| Crystal | Space group | System | Theory | Remark | Result |
|---|---|---|---|---|---|
| Sc₇AlN₈ | P2/m | carbon atom occupying a nitrogen lattice site (C_N) (site 3 of 4), 1 of 16 replaced | DFT-r2SCAN | - | cell length a 5.466 angstrom; cell length b 3.153 angstrom; cell length c 10.46 angstrom; ⟨d_NN⟩ (dopant site, 6-fold coordination) 2.233 angstrom; atomic volume change ΔΩ/Ω_0 0.777 % |
| PdAu₃Cu₂In₃ | P6̄2m | - | N12 | - | density of states N(E) averaged over approximately E_F ± 0.4 eV 0.346 states/eV per atom |
| Sc₃Ni₇P₄ | C2/m | neutral nickel vacancy (V_Ni) (site 1 of 4), 28-atom supercell | DFT-r2SCAN | - | maximum atomic displacement in the host lattice 0.103 angstrom |
| CaTi₂O₄ | Cmcm | lead atom occupying a titanium lattice site (Pb_Ti), 1 of 12 replaced | DFT-r2SCAN | - | ΔE_sub 5.81 eV |
| CaGe₂O₅ | Pbam | boron atom occupying a germanium lattice site (B_Ge) (5-fold site), 1 of 8 replaced | DFT-r2SCAN | doubtful: a label or description may not fit the structure that was computed | ⟨d_NN⟩ (dopant site, 5-fold coordination) 1.888 angstrom |
| Ir₂RhCo₃ (112̄0) | P3m1 | d_slab = 6.6 Å | DFT-r2SCAN | - | net magnetic moment μ 1.15 μB/atom |
| SrScPd₂Al (100) | I4̄m2 | d_slab = 4.3 Å | DFT-r2SCAN | - | specific surface energy 1.05 J m-2 |
| YHOSe | P21/m | (100) surface, 10.3 Å film | DFT-PBEsol | - | E_vac − E_CBM 3.07 eV |
| Li4UO5 | I4/m | (110) surface, 9.5 Å film | DFT-r2SCAN | - | specific surface energy 0.59 J m-2 |
| InGa₃Al₂P₆ (100) | C2 | d_slab = 11.7 Å | r2SCAN+D3(BJ)-ATM | - | E_vac − E_CBM 4.25 eV |
| Mg₂CdZnO₄ (112̄0) | P3m1 | d_slab = 8.3 Å | HSEsol | - | E_vac − E_CBM 3.56 eV |
| Ba₂LaCu₅S₆ | C2/m | nitrogen atom occupying a sulfur lattice site (N_S) (3-fold site), 1 of 12 replaced | r2SCAN+D3(BJ) | - | total spin moment m_s of the cell 1 μ_B; highest spin moment of any atom 0.174 μ_B |
| RuGa₂Al₆ | P31m | neutral aluminum-on-gallium antisite (Al_Ga), vs. pure elements, 27 atoms/cell | PET-MAD-S 1.6 (machine-learned potential) | - | formation energy 0.09 eV |
| VIrGa | P-62m | (10-10) surface, 6.2 Å film | DFT-PBEsol | - | net magnetic moment μ 0.35 μB/atom |
| cubic BZO | - | lutetium atom occupying a barium lattice site (Lu_Ba), 1 of 8 replaced | DFT-PBEsol | doubtful | ΔE_sub 1.84 eV |
| Ra₂SrCd₆As₆ | P3̄1m | - | SCAN0 | - | calculated bandgap energy 1.57 eV |
| Cu3Co | R-3m | - | TM | - | density of states N(E) averaged over approximately E_F ± 0.4 eV 0.715 states/eV per atom; spin polarisation in the vicinity of the Fermi level -55.48 %; highest spin moment of any atom 1.592 μ_B |
| Ru₃Te₈ | R3̄ | neutral ruthenium vacancy (V_Ru), 33-atom host supercell, Ru-rich regime | vdW-DF2 | doubtful: it includes the strain energy of another functional's geometry | formation energy 0.93 eV |
| YNi₂Zn₃ | P6/mmm | hafnium atom occupying an yttrium lattice site (Hf_Y), 1 of 6 replaced | DFT-HSE06 | - | ΔE_sub 0.83 eV |
| IrNi₃B₂ (100) | C2/m | d_slab = 11.3 Å | DFT-HSE06 | - | WF 5.23 eV |
| Ga4Al2N3AsP2 | R3 | - | r2SCAN-L | - | density of states N(E) averaged over approximately E_F ± 0.4 eV 0.074 states/eV per atom |
| InAl₂P₃ | P3m1 | germanium atom occupying an aluminum lattice site (Ge_Al) (site 4 of 4), 1 of 16 replaced | WC | doubtful: the moment doesn't fit the electron count, so bands are partly filled on this k-mesh | total spin moment m_s of the cell 0.556 μ_B; highest spin moment of any atom 0.059 μ_B |
| Bi3GaO6 | P21/c | (001) surface, 4.1 Å film | DFT (LDA) | doubtful: the cell's symmetry or starting geometry may have kept it from a lower structure | E_vac − E_CBM 3.19 eV |
| HfNiAuAl | P3̄m1 | - | WC | doubtful: it includes the strain energy of another functional's geometry | formation energy -0.61 eV atom⁻¹ |
| Al₃AsSb₂ (101̄0) | P6₃mc | d_slab = 11.0 Å | DFT (LDA) | - | VBM depth below vacuum 4.98 eV |
| Hf₃Zr₃CN₃ | P1 | - | HSE12s | - | density of states N(E) averaged over approximately E_F ± 0.4 eV 0.422 states/eV per atom |
| BaCu₈P₄ (100) | P1̄ | d_slab = 5.0 Å | DFT-HSE06 | - | WF 4.88 eV |
| Zn₄S₃Se | Cm | iodine atom occupying a sulfur lattice site (I_S) (site 1 of 6), 1 of 12 replaced | WC | doubtful: it includes the strain energy of another functional's geometry | ΔE_sub 2.46 eV |
| Ti4Mo2Ge5 | C2/c | Pb substituting for Ge (next to 2 Ge, 4 Mo and 5 Ti), 1 in 20 | DFT-r2SCAN | - | density of states N(E) averaged over approximately E_F ± 0.4 eV 0.593 states/eV per atom |
| Sn₄Si₄C₅Ge₃ | P1 | iron atom occupying a silicon lattice site (Fe_Si) (site 2 of 4), 1 of 8 replaced | DFT-r2SCAN | doubtful | total spin moment m_s of the cell 2.353 μ_B |
| CdZn₂STe₂ (112̄0) | P3m1 | d_slab = 4.2 Å | mBEEF | doubtful: it includes the strain energy of another functional's geometry | specific surface energy 0.22 J m-2 |
| IrRhAl₄ (010) | C2/m | d_slab = 7.1 Å | vdW-DF3-opt2 | - | calculated bandgap energy 0.00 eV |